Calculated properties

Q: What does r2SCAN with semicore states give for an O atom (bonded to 1 Ga and 2 Zn at 1.85 to 1.97 Å) (the lower in coupling of 2 such) in amorphous In-Ga-Zn oxide (In:Ga:Zn = 1:3:6) (defect-free, quenched sample 6) (remark: such values missed their lab check; a learned potential made the glass)?
A: The ¹⁷O QCC (C_Q) is 3.56 MHz.

Task: estimate the HSE06 on r2SCAN geometries result for an O atom (bonded to 2 In, 1 Ga and 1 Zn; 3.47 Å from the defect) at an O vacancy holding two H (charge +2; as one H on metal and a hydroxyl; the missing O was bonded to 4 In; nearest metals In at 2.1 Å, In at 2.5 Å, In at 2.6 Å, In at 3.1 Å and In at 3.7 Å) in non-crystalline In–Ga–Zn oxide with [In]:[Ga]:[Zn] = 3:1:1 (remark: such values missed their lab check; a learned potential made the glass).
Answer: ¹⁷O QCC (C_Q) 2.57 MHz

Q: What does HSE06 on r2SCAN geometries give for an O atom (bonded to 1 Ga and 3 Zn; 2.43 Å from the defect) at an O vacancy with one H 4.2 Å away (charge -1; as H on metal; the missing O was bonded to 1 In and 3 Zn; the metals nearest to the vacant site are Ga at 1.5 Å, In at 1.8 Å, Zn at 2.5 Å, Zn at 2.6 Å and Zn at 3.3 Å) in non-crystalline In–Ga–Zn oxide with [In]:[Ga]:[Zn] = 1:1:4 (remark: such values missed their lab check; a learned potential made the glass; metals trap two of the electrons, and in HSE06 such forms are almost never as stable as charge +1)?
A: The ¹⁷O QCC (C_Q) is 1.31 MHz.

Task: estimate the DFT (r2SCAN) result for an O atom (bonded to 2 Ga and 1 Zn; 3.36 Å from the defect) at interstitial H (charge -1; as a hydroxyl; nearest metals Ga at 2.5 Å, Zn at 2.5 Å, Ga at 2.6 Å, Ga at 2.7 Å and Ga at 2.9 Å) in a-Ga-Zn-O (cation ratio Ga:Zn = 5:1) (remark: such values missed their lab check; a learned potential made the glass; metals trap two of the electrons).
Answer: ¹⁷O QCC (C_Q) 4.60 MHz and asymmetry ηQ of the quadrupole coupling tensor 0.25

Q: What does LAK on r2SCAN geometries give for an O atom (bonded to 1 In and 2 Ga at 1.88 to 2.17 Å) in amorphous In-Ga oxide (In:Ga = 1:1) (defect-free, quenched sample 8) (remark: such values missed their lab check; a learned potential made the glass)?
A: The ¹⁷O QCC (C_Q) is 4.13 MHz.

Task: estimate the HSE06 on r2SCAN geometries result for an O atom (bonded to 1 In, 1 Ga and 1 Zn; to 2 In, 1 Ga and 1 Zn without the defect; 1.89 Å from the defect) at interstitial H (charge -1; as a hydroxyl; nearest metals In at 2.4 Å, Ga at 2.5 Å, In at 2.5 Å, In at 2.6 Å and Zn at 2.7 Å) in amorphous In-Ga-Zn oxide (In:Ga:Zn = 4:1:1) (remark: such values missed their lab check; a learned potential made the glass; it may ionize in a larger cell; metals trap two of the electrons, and in HSE06 such forms are almost never as stable as charge +1; includes a lasting rearrangement of the glass).
Answer: ¹⁷O QCC (C_Q) 4.67 MHz

Task: estimate the DFT (r2SCAN) result for an O atom (bonded to 4 Zn; 3.66 Å from the defect) at interstitial H (charge +1; as a hydroxyl; nearest metals In at 2.6 Å, In at 2.7 Å, In at 3.0 Å, In at 3.1 Å and In at 3.1 Å) in a-In-Zn-O (cation ratio In:Zn = 2:1) (remark: such values missed their lab check; a learned potential made the glass; includes a lasting rearrangement of the glass).
Answer: ¹⁷O QCC (C_Q) 1.85 MHz and asymmetry ηQ of the quadrupole coupling tensor 0.78

Task: estimate the LAK on r2SCAN geometries result for an O atom (bonded to 2 In and 2 Ga; 2.44 Å from the defect) at an O vacancy holding two H (charge 0; as two H on metals; the missing O was bonded to 1 In and 2 Ga; nearest metals Ga at 2.1 Å, In at 2.1 Å, Ga at 2.4 Å, Ga at 3.2 Å and In at 3.7 Å) in non-crystalline In–Ga–Zn oxide with [In]:[Ga]:[Zn] = 3:2:1 (remark: such values missed their lab check; a learned potential made the glass).
Answer: ¹⁷O QCC (C_Q) 2.70 MHz

Q: What does LAK on r2SCAN geometries give for an O atom (bonded to 3 In and 1 Ga; 3.50 Å from the defect) at an O vacancy (charge 0; the missing O was bonded to 3 In; nearest metals In at 1.6 Å, In at 1.8 Å, In at 2.3 Å, Ga at 3.6 Å and In at 3.8 Å) in a-In-Ga-O (cation ratio In:Ga = 3:1) (remark: such values missed their lab check; a learned potential made the glass)?
A: The ¹⁷O QCC (C_Q) is 2.83 MHz.

Task: estimate the HSE06 on r2SCAN geometries result for an O atom (bonded to 1 Ga and 3 Zn; 3.09 Å from the defect) at an O vacancy holding one H (charge +1; as H on metal; the missing O was bonded to 1 Ga and 2 Zn; nearest metals Zn at 1.6 Å, Zn at 1.9 Å, Ga at 2.8 Å, Ga at 3.2 Å and Ga at 3.4 Å) in amorphous Ga-Zn oxide (Ga:Zn = 1:1) (remark: such values missed their lab check; a learned potential made the glass; includes a lasting rearrangement of the glass).
Answer: ¹⁷O QCC (C_Q) -2.48 MHz

Task: estimate the HSE06 on r2SCAN geometries result for an O atom (bonded to 3 Zn; to 4 Zn without the defect; 1.66 Å from the defect) at interstitial H (charge -1; as a hydroxyl; nearest metals Zn at 2.3 Å, Zn at 2.3 Å, Zn at 2.5 Å, Zn at 2.6 Å and Zn at 2.8 Å) in non-crystalline In–Ga–Zn oxide with [In]:[Ga]:[Zn] = 2:1:3 (remark: such values missed their lab check; a learned potential made the glass; metals trap two of the electrons, and in HSE06 such forms are almost never as stable as charge +1; includes a lasting rearrangement of the glass).
Answer: ¹⁷O QCC (C_Q) 3.81 MHz

Task: estimate the HSE06 on r2SCAN geometries result for an O atom (neighbours Ga at 2.02 Å (which has 5 O), Ga at 2.02 Å (5 O), In at 2.11 Å (5 O), In at 2.36 Å (6 O); 3.03 Å from the defect) at an O vacancy (charge 0; the missing O was bonded to 2 In and 2 Ga; nearest metals In at 1.8 Å, Ga at 1.8 Å, In at 2.1 Å, Ga at 2.3 Å and Ga at 3.7 Å) in a-In-Ga-O (cation ratio In:Ga = 2:1) (remark: such values missed their lab check; a learned potential made the glass).
Answer: ¹⁷O QCC (C_Q) -2.43 MHz and asymmetry ηQ of the quadrupole coupling tensor 0.60